Computed values

At the DFT (PBEsol) level, W diffusion along the coincidence interface of Rh(111) with Ta-terminated WC-type TaN(0001) (matched at 16:13 surface cells, rotated by 13.9°, TaN strained by 1.5% and 1.5%) (remark: the same calculation in r2SCAN missed its lab check; an idealized interface; metastable, as the host can rebuild around the defect) shows an energy of the W_Rh–v_Rh pair above the most favourable W configuration there of 1.44 eV.